First-principles data

Within ωB97X-D3(BJ) (ωB97X-V for some structures), the gas-phase oxidative addition NiCl2 + NH3 → NiH(NH2)Cl2 (remark: spin-contaminated; a species has a lower, rearranged form) is found to have a reaction entropy ΔS_r (298 K, 1 bar) of -130.0 J/(mol K) and a zero-point vibrational energy contribution to the heat of reaction of -5.7 kJ/mol.
Within ωB97X-D3(BJ), the gas-phase proton-transfer reaction WOCl₄ + HI → WOCl₃I + HCl is found to have a reaction entropy ΔS_r (298 K, 1 bar) of 10.5 J/(mol K) and a zero-point vibrational energy contribution to the heat of reaction of 1.7 kJ/mol.